Q: What does DD-PBE0 on HSE06 geometries give for osmium on the silicon site in 4H-SiC (4H polytype, charge +1, spin 1/2, on the quasi-cubic site of Si, about Cs symmetry, nucleus: Si with 4 C at 1.87 to 1.91 Å, 3.11 Å from the atom with the most spin, mean of 4 alike) (remark: the isotropic part lacks core polarization)?
A: The A_iso(²⁹Si) is -28.5 MHz and the anisotropic HF interaction constant b for ²⁹Si (defined by A∥ = a + 2b) is -3.97 MHz.